Calculated properties

Compound & Symmetry & Method & Result \\
\hline
AgTl2AlF6 & Fm-3m, #225 & SevenNet-l3i5 (machine-learned potential) & formation energy -2.42 eV atom⁻¹ \\
BaGaSiF & P4/nmm & PET-MAD-S 1.6 (machine-learned potential) & lowest ω_opt(Γ) (< 0 if imaginary) 70.46 cm^-1 \\